Formula & Case & Functional & net Bader charge on As in the ground state [e] & Bader charge difference Δq of As (defective minus pristine crystal) [e] \\
\hline
zinc-blende GaAs & Mg–vacancy defect pair (Mg$_{Ga}$–V$_{As}$), charge 0, atom: As with 3 Ga at 2.42 to 2.44 Å and 1 Mg at 2.60 Å, 2.6 Å from the defect & r2SCAN meta-GGA & -0.91 & -0.24 \\